First-principles data

At the DFT-PBEsol level, LaMnZn$_2$ in P4/mmm, tetragonal (-0.75% biaxial strain in the (001) plane) shows a volume of 18.2 Å³/atom. According to PET-OMat-S (machine-learned potential), CrFeAlSb in P2$_1$, monoclinic (-2% uniaxial strain along [001]) has a volume of 14.9 Å³/atom. At the DFT-PBE level, B2 W$_{0.5}$Mo$_{0.5}$ in Pm$\bar{3}$m, cubic shows a volume of 16.0 Å³/atom. At the DFT (LDA) level, In$_2$AlSb$_3$ in I$\bar{4}$m2, tetragonal shows a volume of 32.0 Å³/atom. At the DFT-r2SCAN level, Si$_2$GeO$_6$ in C222, orthorhombic (+1% biaxial strain in the (001) plane) shows a volume of 14.6 Å³/atom. At the SevenNet-l3i5 (machine-learned potential) level, Tl2OsCl3Br3 in Fmm2 (+3.6% biaxial strain in the (001) plane) shows a volume of 31.1 Å³/atom. At the DFT-PBEsol level, In$_2$GaAlN$_4$ in Pc, monoclinic shows a volume of 13.0 Å³/atom. According to MACE-MPA-0 (machine-learned potential), CuGa$_2$Al$_3$O$_8$ in P1, triclinic (remark: doubtful) has a volume of 10.3 Å³/atom.